a Ge dangling bond (backed by two Ge and one Si) with added Cl near the interface of SiO2 on relaxed Si0.25Ge0.75(001) (0.5 Å into the Si0.25Ge0.75 from interface 2) was studied in HISS (remark: one site in one model; the site was built around H, so may be tight; a lower structure may be missing; not checked against measurements), where its E_pass (vs. Cl₂ molecules, E_F at Si₀.₂₅Ge₀.₇₅ midgap, exothermic if negative) equals -1.86 eV and its reaction energy of passivation by HCl with 1/2 H₂ released (negative if exothermic), E_F at mid-gap of Si₀.₂₅Ge₀.₇₅ equals -0.84 eV.

a Si dangling bond (backed by three C) with added Cl near the interface of SiO2 on the polar faces of 4H-SiC (model 3) (0.7 Å into the 4H-SiC from interface 1, the Si face, (0001), of 4H-SiC against SiO2) was studied in r2SCAN (remark: one site in one model; the site was built around H, so may be tight; a lower structure may be missing; its depth differs with its charge; not checked against measurements), where its reaction energy ΔE for passivation with Cl₂ molecules as the atom reservoir (ΔE < 0 if exothermic, E_F at midgap in 4H-SiC) equals -3.26 eV and its reaction energy for defect + HCl → passivated defect + 1/2 H₂ (negative if exothermic), Fermi level at midgap of 4H-SiC equals -2.29 eV.